DFT results

Q: What does DFT (PBEsol) give for the band of the W-F stretch of F bonded to W (mixed with the W-O stretch of OH bonded to Ga and W; skeletal bend at W bonded to five F and two O; the 3rd highest in wavenumber of 3 such; one mode per cell) at the reacting site before the step O-WF5* + H2O → O-WF4(OH)* + HF (earlier: WF6 binds at O-H and loses F as HF) on a-InGaZnO₄ with 6.9 surface OH sites per nm² (1.2 nm² cell) (remark: not checked against measurements; one small patch, and a learned potential made the glass)?
A: The out-of-plane IR intensity per cell is 1.1 km/mol.

Task: estimate the r2SCAN meta-GGA result for a regular As-As bond with added H and OH near the interface of Al2O3 on As-terminated In0.5Ga0.5As(001) (1.2 Å into the In0.5Ga0.5As from interface 1, the upper As-terminated (001) face of In0.5Ga0.5As against Al2O3) (remark: one site in one model; this method missed its lab check).
Answer: As-H bond length, charge state 0 1.512 angstrom, harmonic-approximation As-H stretch wavenumber ν̃ at q = 0 2160 cm^-1, anharmonically corrected As-H stretching frequency, q = 0 2070 cm^-1, harmonic ν̃(As–D) for defect charge 0 1538 cm^-1 and anharmonic ν(As-D), q = 0 1492 cm^-1

Task: estimate the r2SCAN+rVV10 result for wurtzite ZnO co-doped with Li (8.33% of cation sites) and Y (8.33% of cation sites) (stress-free, one quasi-random Zn40Li4Y4O48 cell, lowest unconstrained path found for polarization reversal in 48 formula units).
Answer: VTS per cation 24.02 Å³, (c/a)_TS 1.495 and computed Eg (at the transition state) 1.51 eV

Q: What does PBE0-D3(BJ)//ωB97X-D3(BJ) give for gaseous Zr(O)H (name: hydridooxozirconium)?
A: The adiabatic electron affinity (AEA) is 1.13 eV.

Q: What does BEEF-vdW on rev-vdW-DF2 geometries give for an ordered monolayer of the phosphonic acid C11H26NO3P (R-PO(OH)2 → RPO3H* + ½ H2, R = 11-aminoundecyl) on bare Ni(111) surface (3.21 molecules per nm², 1 per cell) (remark: not checked against measurements; uncertain by about 0.2 μB)?
A: The ΔM_spin of the FM slab upon adsorption is 0.3 μB per molecule.

Q: What does optB88-vdW//rev-vdW-DF2 give for the reaction MoO2Br2* → MoO2Br* + Br* on Mo(110) precovered with 23.2 B per nm² (1.12 nm² cell) (remark: the same calculation in rev-vdW-DF2 missed its lab check on clean surfaces' barriers; the saddle has no imaginary mode on a rigid slab)?
A: The transition-state energy referenced to the vapor-phase reactant is -1.94 eV and the difference in gas-referenced transition-state energy between the covered and clean surfaces (covered − clean) is 3.18 eV.

Q: What does rev-vdW-DF2 give for AlCl₂ on θ-CuAl₂(101), Al/Cu termination?
A: The shortest adsorbate-to-substrate Al–Cu bond distance is 2.36 angstrom, the minimum Al(ads)-Al(surf) bond distance is 2.75 angstrom, the shortest adsorbate-to-substrate Cl–Al bond distance is 2.60 angstrom and the maximum Al–Cl bond distance in the adsorbate is 2.24 angstrom.

Q: What does LAK on r2SCAN geometries give for an In atom (bonded to 5 O at 2.02 to 2.21 Å) in amorphous In-Ga mixed oxide with a molar In-to-Ga ratio of 1:1 (defect-free, quenched sample 7) (remark: such values missed their lab check, which had only other elements; a learned potential made the glass; the sign means little, as η is near 1)?
A: The nuclear quadrupole interaction constant C_Q(¹¹⁵In) is 360 MHz.

Q: What does PBEsol on r2SCAN geometries give for an indium-for-aluminum substitution in AlRu in Pm3̄m (rich limits set by the pure elements or spontaneous vacancies, ignoring other compounds) (remark: not checked against measurements)?
A: The solution energy of In under Ru-rich conditions, relative to bulk In is 0.71 eV and the solution energy of In under Al-rich conditions, relative to bulk In is 1.97 eV.

Task: estimate the B3LYP-D4/C-PCM result for the first transition state in the aqueous cleavage of the Si-Si bond of SiF3-SiH3 (a cluster model of silicon) by acid hydrolysis with H3O⁺ (3 further explicit waters, etchant at 1 mol/L, associative path; at this point: Si-O forms and H transfer).
Answer: silicon–silicon separation along the bond to the leaving group 2.345 angstrom, imag. freq. (abs. value) 179 cm^-1, r(Si–O, forming) 2.310 angstrom and entering group–reaction centre–leaving group angle 178 deg

Task: estimate the PBEsol on rescaled r2SCAN geometries result for N trapped at a vacancy of Co in CoSi in P213 (N next to 3 Si and 1 Co, including the vacancy's formation, N taken from N2 gas, removed Co referred to the pure element) (remark: not checked against measurements).
Answer: solution energy without ZPE correction 3.51 eV and ZPE-corrected solution energy (ZPE from r2SCAN) 3.54 eV

Task: estimate the PBE0-D3(BJ)//ωB97X-D3(BJ) result for the gas-phase protolysis Pt(CH3)2(cod) + H2O2 → Pt(CH3)(OOH)(cod) + CH4 (cod: 1,5-cyclooctadiene) (remark: the same calculation in ωB97M-V missed its lab check on activation energies).
Answer: activation enthalpy at 298 K relative to the separated reactants on the singlet surface 100.2 kJ mol⁻¹

Q: What does r2SCAN+rVV10 give for a Ti atom (in C6H18N3Ti; bonded to 3 N, and to 3 O of the surface) of the adsorbed product of the step O-H* + Ti(NMe2)4 → O-Ti(NMe2)3* + HNMe2 on hydroxylated β-Ga2O3(010), with 5.8 terminal OH and 5.8 bridging OH per nm² (coverage 0.73 per nm²) (remark: the product may have lower forms)?
A: The shortest Ti-N bond distance is 1.91 angstrom, the Ti-N bond length (max) is 2.16 angstrom, the minimum Ti–O bond distance to the substrate is 2.08 angstrom, the Ti-O bond length to surface (max) is 2.14 angstrom and the z − z(top heavy atom of the adsorbate-free surface) is 0.4 angstrom.

Task: estimate the DFT-LDA result for layered hexagonal (held flat) AlN with Mg on 16.7% of the cation sites and Hf on 16.7% of the cation sites (clamped to the wurtzite phase's (0001) plane at 0% biaxial strain, one quasi-random Al32Mg8Hf8N48 cell) (remark: not checked against measurements).
Answer: cell length a 3.219 angstrom and lattice constant c 4.451 angstrom

Q: What does ωB97M-V//PBE0-D3(BJ) give for the gas-phase reaction TiCpI3 → TiCpI2 + I (remark: unsure, as CCSD(T) disagrees)?
A: The free energy change ΔG for the reaction at 500 K, 1 bar is 101 kJ mol⁻¹ and the free energy change ΔG for the reaction at 700 K, 1 bar is 72 kJ mol⁻¹.

Q: What does r2SCAN meta-GGA give for Mg on Hf's site next to Ti on Hf's site in monoclinic HfO2 in P21/c (net spin 0 μB at charge 0 and 1 μB at charge -1, in a metastable form at charge -1) (remark: one charge is never the lowest (negative U); such energies were too low in their lab check)?
A: The vertical transition energy for radiative electron capture, initial charge state 0 is 0.56 eV.

Task: estimate the harmonic transition-state theory on r2SCAN+rVV10//rev-vdW-DF2 result for the dissociation of adsorbed H₂O into OH* and H* on Ir(211) bearing 1.6 hexafluoroacetylacetonate per nm² (1.82 nm² cell, hfac: hexafluoroacetylacetonate) (remark: the same calculation in rev-vdW-DF2 missed its lab check on clean surfaces' barriers; any barrier to entering the layer is left out).
Answer: log₁₀ of the reaction probability per gas-surface collision at 300 °C, without blocking by the layer -0.2

Task: estimate the LAK on r2SCAN geometries result for an O atom (bonded to 4 In; 3.99 Å from the defect) at an O vacancy holding one H (charge -1; as H on metal; the missing O was bonded to 2 In and 1 Ga; nearest metals Ga at 1.9 Å, In at 2.1 Å, In at 2.3 Å, In at 3.2 Å and Ga at 3.3 Å) in amorphous In-Ga oxide (In:Ga = 2:1) (remark: such values missed their lab check; a learned potential made the glass; metals trap two of the electrons, and in HSE06 such forms are almost never as stable as charge +1).
Answer: C_Q(¹⁷O) 2.71 MHz

Task: estimate the r2SCAN+rVV10 result for the reaction SiHCl* → SiCl* + H* (decomposition of an adsorbed fragment; the group's H moves to a surface Si atom that is two bonds from its site) bridging the two atoms of one dimer (Si and Si) on otherwise clean Si0.5Ge0.5(001)-2×1, strained to the lattice of Si (−2.0%) (2.36 nm² cell) (remark: one random arrangement of the alloy).
Answer: ΔZPE‡ -0.10 eV and zero-point vibrational energy (ZPVE) correction to the reaction energy -0.01 eV

Task: estimate the HISS result for O vacancy with 2 added H atoms near the amorphous Al₂O₃/amorphous SiO₂ interface (0.5 Å into the amorphous SiO2 from interface 1) (remark: one site in one model; the same calculation in HSE06 missed its lab check).
Answer: defect level (0/-2) above EV of a-Al₂O₃ 5.87 eV

Task: estimate the optB88-vdW//rev-vdW-DF2 result for the Al(CH₃)₃* → Al(CH₃)₂* + CH₃* step on a mixed Al/Sc-terminated Al₃Sc(111) slab carrying 3.0 co-adsorbed Cp per nm² (2.03 nm² cell) (remark: this method puts whole depositions too far uphill; the surface itself rearranges; may include a further rebuilding of the surface).
Answer: energy of reaction with all species adsorbed separately -0.37 eV

Task: estimate the RPBE//r2SCAN+rVV10 result for the reaction Y* + 3 F* + 3 SiI4(g) → Y vacancy + YI3(g) + 3 SiFI3(g) at a top Y atom (originally bonded to 3 O and 3 F) on surface-fluorinated bixbyite Y₂O₃(111) (F coverage: 3.1 atoms/nm²) (1.94 nm² cell) (remark: r2SCAN+rVV10 missed its lab check on which materials etch).
Answer: overall reaction energy, normalized per atom removed 5.13 eV

Q: What does HSE06-D3(BJ)//r2SCAN+rVV10 give for the reaction O-WF5* + H2S → O-WF4(SH)* + HF (co-reactant's ligand exchange; following O-H* + WF6 → O-WF5* + HF; the grafted W is bonded to one O of the surface) on (101) face of α-cristobalite (SiO₂) bearing 4.9 single silanols (≡Si–OH) per square nanometre (1.63 nm² cell)?
A: The position of the reacted slab's lowest empty electronic state relative to E_vac after release of any product gas is -5.00 eV.

Task: estimate the r2SCAN meta-GGA result for an O atom (bonded to 2 In and 2 Zn; 3.21 Å from the defect) at interstitial H (charge +1; as a hydroxyl; nearest metals Ga at 2.5 Å, Zn at 2.6 Å, Ga at 2.7 Å, In at 2.7 Å and In at 2.8 Å) in amorphous In-Ga-Zn oxide (In:Ga:Zn = 1:1:2) (remark: not checked against measurements; a learned potential made the glass; includes a lasting rearrangement of the glass; without the cell's charged background, about 0.2 eV higher per unit of positive charge; with the core hole its sign may differ).
Answer: O 1s binding energy shift without final-state effects, relative to the O average in the defect-free film -0.15 eV and initial-state oxygen 1s core-electron binding energy minus that of the same atom without the defect -0.20 eV